Calculated properties

Calculations on AuGaTe3 (110) (space group #2) (13.3 Å thick film) with HSEsol (remark: doubtful: it includes the strain energy of another functional's geometry) yield a γ_surf of 0.4 J/m2.
With r²SCAN, we obtain for CrAs2 (100) (space group #12) (3.8 Å thick film) (remark: doubtful) an E_vac − EF of 4.8 eV.
With optB88-vdW, we obtain for Ba2HgAsSb (100) (space group #11) (15.3 Å thick film) (remark: doubtful: it includes the strain energy of another functional's geometry) a γ_surf of 0.4 J/m2.
Calculations on a neutral Sn-on-Cd antisite in Na2CdSnO4 (space group P2/m) (32-atom cell, from the pure elements) with PBEsol yield an E_form of 0.6 eV.
With r²SCAN, we obtain for BaSrPt2Sn6 (space group Amm2) a heat of formation of -0.7 eV/atom.
With HSE06, we obtain for Ta substituting for Sn in fluorite-type PtSn2 (space group Fm-3m) (1 in 16) (remark: doubtful) a substitution energy of 0.4 eV.
Calculations on AuNi3Sn3 (010) (space group #8) (8.0 Å thick film) with r2SCAN+rVV10 yield a calculated band-gap energy of 0.0 eV.
Calculations on NaBaHgBi (110) (space group #216) (14.1 Å thick film) with r²SCAN yield a γ_surf of 0.4 J/m2.
Calculations on a neutral N vacancy defect (next to 4 Hf and 2 Nb) in Hf4NbC2N3 (space group #12) (simulation box of 30 atoms) with PBEsol yield a density of states within about 0.4 eV of the Fermi energy of 0.301 states/eV per atom.
With HSE06, we obtain for SrMn2F6 (010) (space group #12) (4.1 Å thick film) (remark: not the ground state) a γ_surf of 0.4 J/m2.
With rSCAN, we obtain for a neutral Se-on-S antisite in Li4SSe (space group P4/mmm) (48-atom cell) a calculated maximum gap around the Fermi energy of 3.382 eV and a calculated E_LUMO − E_HOMO of 3.382 eV.
Calculations on substitutional Cs on the Ba site (site 3 of 3) in Ba4Nb2O9 (space group #176) (sublattice concentration 1/8) with HSE06 yield a cell length a of 6.146 Å, a lattice constant c of 16.49 Å, an avg. dopant–NN distance (6 neighbors) of 3.105 Å and a relative change in mean atomic volume of 2.079 %.
With mBEEF, we obtain for a sheet of TaWS3Se (remark: doubtful) an E_vac − EF of 5.9 eV.
With PBEsol, we obtain for CoPdAs6 (space group C2/m) a K0 of 115 GPa.
Calculations on ordered Mg0.5Hg0.25Zn0.25Se (space group #8) with HSE06 yield a cell length a of 7.273 Å, a unit-cell parameter b of 4.199 Å, a lattice constant c of 13.97 Å, a mass per unit volume of 4.984 g/cm3, a mean nearest-neighbour distance of 2.550 Å and a mean bond length at the Hg site for 4-fold coordination of 2.643 Å.
With HSE06, we obtain for BaCaLaNbO6 (space group #8) a mass per unit volume of 5.562 g/cm3, a mean nearest-neighbour distance of 2.124 Å, a mean bond length at the Ba site for 5-fold coordination of 2.719 Å and a mean bond length at the Ca site for 5-fold coordination of 2.424 Å.
Calculations on a neutral Te vacancy defect in SrLaAgS2Te (space group #63) (36-site supercell, all Δμ = 0 relative to the elemental phases) with HSE06 (remark: doubtful: it includes the strain energy of another functional's geometry) yield an E_form of 2.4 eV.
Calculations on TiV2Ru (110) (space group #216) (10.6 Å thick film) with vdW-DF-cx (remark: doubtful: it includes the strain energy of another functional's geometry) yield a γ_surf of 2.8 J/m2.
Calculations on substitutional Cd on the Al site in ordered CuGa0.5Al0.5Se2 (space group #121) (sublattice concentration 1/5) with r2SCAN+D3(BJ)-ATM yield a substitution energy of 1.1 eV.
With PBEsol, we obtain for Cr substituting for Al in Pt3Al (space group I4/mcm) (1 in 8) a substitution energy of 2.3 eV.
With r2SCAN+rVV10, we obtain for a neutral Ti vacancy (15-fold site) in Ti4N (space group Cmmm) (30-atom cell, Ti-rich) an E_form of 4.2 eV.
Calculations on In2GaN3 (space group P31m) with r²SCAN yield a cell length a of 5.934 Å and a lattice constant c of 5.565 Å.
Calculations on AgGaTeSe (space group I212121) with PBEsol yield a mixing energy relative to AgGaTe2 and AgGaSe2 in the P-4m2 structure of 7.182 meV atom⁻¹.
Calculations on KZnSb (11-20) (space group #194) (4.5 Å thick film) with r²SCAN yield an E_vac − E_VBM of 3.8 eV.
With r²SCAN, we obtain for Ti2MnS6 (space group C2/m) (remark: doubtful: it includes the strain energy of another functional's geometry) a heat of formation of -1.3 eV/atom.
With mBEEF, we obtain for Hf2Ti3Si4 (space group #14) a density of states within about 0.4 eV of the Fermi energy of 0.566 states/eV per atom.
Calculations on Fe2Pd2Ni3Pt3 (space group P1) with PBEsol yield a density of states within about 0.4 eV of the Fermi energy of 1.006 states/eV per atom, a spin polarization near the Fermi level of -37.59 %, a highest spin magnetic moment among all atomic sites of 2.985 μB and a mixing energy relative to FePdNi3 and FePdPt3 in the P-1 structure of -24.43 meV atom⁻¹.
Calculations on substitutional Cu on the Cr site in WCr4Ga (space group #216) (sublattice concentration 1/16) with HSE06 yield a substitution energy of 0.6 eV.
With PBEsol, we obtain for MgZnSiO4 (space group P2/m) a Debye temperature ΘD from the average sound velocity of 689.6 K.
With LDA, we obtain for YAgS2 (100) (space group #12) (13.0 Å thick film) a calculated band-gap energy of 1.9 eV.
Calculations on a neutral Sb antisite on the Ga site (next to 4 Sb) in ordered In0.5Ga0.5As0.25Sb0.75 (space group #6) (32-site supercell, all Δμ = 0 relative to the elemental phases) with HSE06 (remark: doubtful: it includes the strain energy of another functional's geometry) yield an E_form of 2.1 eV.
With PBEsol, we obtain for FePd2Cu (100) (space group #139) (9.7 Å thick film) a net magnetization of 1.0 μB/atom.